HSE06 predicts that Ti4TaCrGe4 in P3m1, No. 156 has a net spin moment of 0.47 μ_B/atom.
PBEsol gives CrPt in P4/mmm, No. 123 (-3% [001] uniaxial strain) a net spin moment of 0.00 μ_B/atom.
optPBE-vdW predicts that Mg2Ti3GaO8 in R-3m, No. 166 has a net spin moment of 0.19 μ_B/atom.
r²SCAN predicts that HfMn3Ga8 in P3m1, No. 156 (at a pressure of 6 GPa) has a net spin moment of 0.89 μ_B/atom.